Calculated properties

1. Hg2Zn3S4Se in I-4m2: MGGAC electron effective mass 0.17 m_e
2. GeNbO4 in Cmmm, (001) plane strained biaxially by -1%: r2SCAN density of states within about 0.2 eV of the Fermi level 0.232 states/eV per atom, energy relative to the unstrained cell 3.320 meV/atom, mean in-plane stress, positive in tension -4.778 GPa